First-principles data

compound	system	method	remark	core-level Sb 3d5/2 binding energy (from the vacuum level of the adsorbate-free surface, calibrated to one measured line) [eV]
α-cristobalite SiO2(101) with 4.9 Q³ silanols/nm²	Sb atom (in C4H12N2Sb; bonded to 2 N, and to O of the surface) of the adsorbed product of the step O-H* + Sb(NMe2)3 → O-Sb(NMe2)2* + HNMe2, θ = 0.61 nm⁻²	r2SCAN ΔSCF on r2SCAN+rVV10 geometries	its lab check passed, but had no case like this; its calibration, in a metal, may not carry over; the product may have lower forms; less sure, as electrons probably drifted into a level that the hole pulls down	535.66